Simulation summary

Compound	Space group	System	Method	Remark	Electron affinity χ [eV]
CoLiNa2H6 (11-20)	P-3m1	slab thickness = 10.0 Å	r2SCAN+rVV10	-	2.66
Ba2MgO3	C2/c	(001) surface, 12.5 Å film	WC	-	0.62
Ga2InBAs4 (010)	Cm	slab thickness = 5.9 Å	mBEEF	-	5.01
VPt3S4Se4	-	sheet	r2SCAN+rVV10	doubtful	5.30